Simulation summary

oxygen vacancy in 4:1:1 amorphous In-Ga-Zn oxide (In:Ga:Zn cation ratio), 174-atom sample no. 1 | r2SCAN + transition-state theory (remark: a learned potential made the glass; not checked against measurements) | log10 D (cm²/s) at 100 °C, q = +2: -18.1 | log10 D (cm²/s) at 200 °C, q = +2: -14.6 | log10 D (cm²/s) at 300 °C, q = +2: -12.4 | log10 D (cm²/s) at 400 °C, q = +2: -10.7
oxygen vacancy in 1:3:6 amorphous In-Ga-Zn oxide (In:Ga:Zn cation ratio), 154-atom sample no. 4 | HISS + transition-state theory with r2SCAN prefactors (remark: a learned potential made the glass; not checked against measurements; corrected for the glass's own relaxation) | base-10 logarithm of the defect diffusivity in cm²/s at 100 °C, Fermi energy at the conduction band edge, with trapping at charge 0: -28.0 | base-10 logarithm of the defect diffusivity in cm²/s at 200 °C, Fermi energy at the conduction band edge, with trapping at charge 0: -22.1 | base-10 logarithm of the defect diffusivity in cm²/s at 300 °C, Fermi energy at the conduction band edge, with trapping at charge 0: -18.3 | base-10 logarithm of the defect diffusivity in cm²/s at 400 °C, Fermi energy at the conduction band edge, with trapping at charge 0: -15.5
an O vacancy in amorphous In-Ga-Zn oxide (In:Ga:Zn = 1:3:2), 168-atom sample no. 7 | DD-PBE0 + transition-state theory with r2SCAN prefactors (remark: a learned potential made the glass; not checked against measurements) | log10 D (cm²/s) at 100 °C, q = +2: -19.9 | log10 D (cm²/s) at 200 °C, q = +2: -15.9 | log10 D (cm²/s) at 300 °C, q = +2: -13.3 | log10 D (cm²/s) at 400 °C, q = +2: -11.5
vacant O site in amorphous In–Ga oxide (In:Ga = 3:1), 180-atom sample no. 7 | r2SCAN + transition-state theory (remark: a learned potential made the glass; not checked against measurements) | log10 D (cm²/s) at 100 °C, q = +2: -25.7 | log10 D (cm²/s) at 200 °C, q = +2: -20.9 | log10 D (cm²/s) at 300 °C, q = +2: -17.7 | log10 D (cm²/s) at 400 °C, q = +2: -15.5
vacant O site in amorphous Ga–Zn oxide (Ga:Zn = 1:1), 162-atom sample no. 7 | HSE06 (relaxed in HSE06) + transition-state theory with r2SCAN prefactors (remark: a learned potential made the glass; not checked against measurements) | log10 D (cm²/s) at 100 °C, q = +2: -24.2 | log10 D (cm²/s) at 200 °C, q = +2: -19.2 | log10 D (cm²/s) at 300 °C, q = +2: -16.1 | log10 D (cm²/s) at 400 °C, q = +2: -13.9
an O vacancy in amorphous In-Ga oxide (In:Ga = 1:5), mean over samples | HSE06 + transition-state theory with r2SCAN prefactors (remark: a learned potential made the glass; not checked against measurements) | log10 D (cm²/s) at 100 °C, q = +2: -22.3 | log10 D (cm²/s) at 200 °C, q = +2: -17.9 | log10 D (cm²/s) at 300 °C, q = +2: -15.1 | log10 D (cm²/s) at 400 °C, q = +2: -13.1
H interstitial in amorphous In-Ga-Zn-O (In:Ga:Zn = 3:1:2), 168-atom sample no. 7 | HSE06 + transition-state theory with r2SCAN prefactors (remark: a learned potential made the glass; the activation energy is too high, to judge by measurements) | log10 D (cm²/s) at 100 °C, q = +1: -19.2 | log10 D (cm²/s) at 200 °C, q = +1: -15.2 | log10 D (cm²/s) at 300 °C, q = +1: -12.7 | log10 D (cm²/s) at 400 °C, q = +1: -10.8
H interstitial in amorphous In-Zn-O (In:Zn = 1:3), 153-atom sample no. 7 | r2SCAN + transition-state theory (remark: a learned potential made the glass; the activation energy is too high, to judge by measurements) | log10 D (cm²/s) at 100 °C, q = +1: -17.7 | log10 D (cm²/s) at 200 °C, q = +1: -14.1 | log10 D (cm²/s) at 300 °C, q = +1: -11.7 | log10 D (cm²/s) at 400 °C, q = +1: -10.1